First-principles data

r2SCAN gives a neutral native Y interstitial (Y$_{i}$) in Si4 Y3 Zn2 in C2/m (pure-element reservoirs, 27-atom supercell) a formation enthalpy of 4.56 eV.

Stillinger-Weber (force field) gives Hg1 Se1 Te1 Zn1 in Pmn2$_{1}$ a K$_{0}$ of 57 GPa.